{"formula": "cubic SrTiO3", "case": "potassium-for-titanium substitution", "xc": "r2SCAN", "r_min(K–O), charge state q = -1 [Å]": 2.30, "displacement of K from the lattice site in charge state -1 [Å]": 0.74, "r_min(K–O), charge state q = -3 [Å]": 2.24, "displacement of K from the lattice site in charge state -3 [Å]": 0.03}
{"formula": "tetragonal BaTiO3", "sg": "#99", "case": "K interstitial (K_i)", "xc": "DD-RSH-CAM", "remark": "the perfect host is probably unstable at 0 K", "r_min(K–O), charge state q = +1 [Å]": 2.25, "r_min(K–O), charge state q = 0 [Å]": 2.23}
{"formula": "ordered Mg0.5Zn0.5O", "sg": "No. 26", "case": "Zn-site K, atomically ordered alloy", "xc": "DD-RSH-CAM", "r_min(K–O), charge state q = +1 [Å]": 2.38, "displacement of K from the lattice site in charge state +1 [Å]": 0.15, "r_min(K–O), charge state q = 0 [Å]": 2.38, "displacement of K from the lattice site in charge state 0 [Å]": 0.14, "r_min(K–O), charge state q = -1 [Å]": 2.39, "displacement of K from the lattice site in charge state -1 [Å]": 0.02}